{"formula": "tetragonal SnPbSeTe", "sg": "I-4m2", "xc": "PBEsol", "remark": "doubtful: two programs disagree under PBEsol", "extinction coefficient k at 589 nm": 5.425}
{"formula": "cubic SnSO", "sg": "P2_13", "xc": "HSE06", "remark": "doubtful", "extinction coefficient k at 589 nm": 0.344}
{"formula": "Ti2VSi2", "sg": "P4/mbm", "xc": "PBEsol", "remark": "doubtful: two programs disagree under PBEsol", "extinction coefficient k at 589 nm": 3.015}
{"formula": "orthorhombic Zn8SeTe7", "sg": "Pmm2", "xc": "TASK", "remark": "doubtful", "extinction coefficient k at 589 nm": 0.000, "extinction coefficient k at 193 nm": 2.398}
{"formula": "tetragonal Ca2AgCu3P4", "sg": "P-4m2", "xc": "r²SCAN", "remark": "doubtful", "extinction coefficient k at 589 nm": 1.113}
{"formula": "tetragonal GeS2", "sg": "P4_2/nmc", "xc": "r2SCAN+D3(BJ)", "remark": "doubtful", "extinction coefficient k at 589 nm": 0.029, "extinction coefficient k at 193 nm": 2.091}
{"formula": "monoclinic HfZrTiN2", "sg": "Cm", "xc": "PBEsol", "remark": "doubtful: two programs disagree under PBEsol", "extinction coefficient k at 589 nm": 2.833}
{"formula": "WO3", "sg": "P4/nmm", "case": "Fe substituting for W, 12.5% Fe", "xc": "r²SCAN", "remark": "doubtful", "extinction coefficient k at 589 nm": 0.304}
{"formula": "tetragonal In2Ag12AlGa", "sg": "I4/mmm", "xc": "r²SCAN", "remark": "doubtful: two programs disagree under PBEsol", "extinction coefficient k at 589 nm": 4.272, "193 nm refractive index": 1.082}
{"formula": "monoclinic NaAg5As2S8", "sg": "Pm", "xc": "PBEsol", "remark": "doubtful", "extinction coefficient k at 589 nm": 0.718}
{"formula": "CdHg3S4", "sg": "Pm-3m", "xc": "PBEsol", "remark": "doubtful", "extinction coefficient k at 589 nm": 0.545}
{"formula": "monoclinic Bi2Sb2SeTe5", "sg": "P2/m", "xc": "B3LYP", "remark": "doubtful", "extinction coefficient k at 589 nm": 2.781}
{"formula": "Mg2ZrAgAuGa2", "sg": "P2/m", "xc": "PBEsol", "remark": "doubtful", "extinction coefficient k at 589 nm": 2.794}
{"formula": "Zn3Cd5SeTe7", "sg": "Pmm2", "xc": "r²SCAN", "remark": "doubtful", "extinction coefficient k at 589 nm": 0.256, "193 nm refractive index": 1.804, "extinction coefficient k at 193 nm": 2.228}
{"formula": "Bi4SeTe5", "sg": "P2/m", "xc": "HLE16", "remark": "doubtful", "extinction coefficient k at 589 nm": 3.121}
{"formula": "triclinic Si2Sb2Te3S3", "sg": "P1", "xc": "HSEsol", "remark": "doubtful", "extinction coefficient k at 589 nm": 1.248}
{"formula": "tetragonal TiNb2Ge2", "sg": "P4/mbm", "xc": "r²SCAN", "remark": "doubtful: two programs disagree under PBEsol", "extinction coefficient k at 589 nm": 2.974}
{"formula": "cotunnite HfO2", "sg": "Pnma", "xc": "HSE06", "extinction coefficient k at 589 nm": 0.000}
{"formula": "orthorhombic RbCsAu4AsP", "sg": "F222", "xc": "rMGGAC", "remark": "doubtful", "extinction coefficient k at 589 nm": 1.197}
{"formula": "tetragonal Cs2NiBrCl5", "sg": "I4mm", "xc": "PBEsol", "remark": "doubtful: two programs disagree under PBEsol", "extinction coefficient k at 589 nm": 0.403}
{"formula": "orthorhombic Zn6Cd2SeTe7", "sg": "Pmm2", "xc": "r²SCAN", "remark": "doubtful", "extinction coefficient k at 589 nm": 0.137, "extinction coefficient k at 193 nm": 2.303}
{"formula": "tetragonal YCu4Ga2", "sg": "I4/mmm", "xc": "PBEsol", "remark": "doubtful: two programs disagree under PBEsol", "extinction coefficient k at 589 nm": 3.497}
{"formula": "monoclinic Mg2ZrAg2Ga2", "sg": "C2/m", "xc": "r²SCAN", "remark": "doubtful: two programs disagree under PBEsol", "extinction coefficient k at 589 nm": 2.511}
{"formula": "monoclinic InAl3GaSb5", "sg": "Cm", "xc": "r2SCANh", "remark": "doubtful", "extinction coefficient k at 589 nm": 0.242}